Computed values

Compound; Space group; Theory; Result
K2SrV4O12; No. 125; r²SCAN; electron Frohlich coupling 10.5
Ca2FeIr2; No. 71; r²SCAN; field gradient's asymmetry (Fe) 0.21
Rb2HgBe2Br6; P-1; r²SCAN+rVV10; "field gradient Vzz (Hg) -7.12 ×10²¹ V/m²; field gradient's asymmetry (Hg) 0.61"
Hf3MnRu2; No. 123; r²SCAN; "Neel temperature 1090 K; fastest magnon speed 64 km/s; slowest magnon speed 51 km/s"